AuBr (P42/ncm), sheet, 2 layers | PBE+D3(BJ) | conduction band minimum below the vacuum level: 3.7 eV
Fe7Ru intermetallic (P-6m2) | DFT-LDA (remark: doubtful) | DOS near E_F (about ±0.4 eV): 1.254 states/eV per atom
Co4GeSi3 (Amm2) | DFT (PBEsol) | total magnetic moment per atom: 0.2 μB per atom
SnSiGe2 (P-4m2) | DFT (PBE) | a-axis lattice constant: 4.157 angstrom | unit-cell edge length c: 5.938 angstrom | D_calc: 4.726 g cm⁻³ | nearest-neighbor distance averaged over all atoms: 2.515 angstrom | average distance from Ge to its 4 nearest neighbors: 2.557 angstrom